We ran derived from HSE06, and from the study of a defect (r2SCAN+rVV10, against HSE06's band edges, with one trapped carrier's self-interaction removed) on Li on Zn's site in Cd2Zn2PSe2Br (P1) and found that its energy distance of the dopant acceptor level from the valence or conduction band edge, whichever is closer is 0.86 eV.

When the point defect N_O in tetragonal HfSn2O4 (P4_2/mbc) is calculated with r2SCAN, against HSE06's band edges, the energy of the defect's acceptor level (E_VBM = 0) is 0.80 eV and the N defect level depth (deepest level) is 0.80 eV.

When BaNi2P4 (Immm) is calculated with r2SCAN, the bulk modulus K is 107 GPa.

We ran r2SCAN+rVV10 on orthorhombic Be18Zr19Te18 (Pmm2) and found that its shear modulus is 29 GPa and its modulus of elasticity is 73 GPa.

We ran r2SCAN on Zr5Al3C (P63/mcm) and found that its cell volume per atom is 18.7 Å3/atom.

We ran HSE06 on orthorhombic RhNbO4 (Cmmm) and found that its theoretical band gap is 0.77 eV.

We ran r2SCAN+rVV10 on monoclinic Cu2ReCl6 (P2_1/c) and found that its theoretical lowest direct bandgap is 1.05 eV.

We ran r2SCAN on orthorhombic Mn2Os3Si (Immm) (remark: the magnetic order is undecided) and found that its net magnetization is 0.00 μ_B/atom.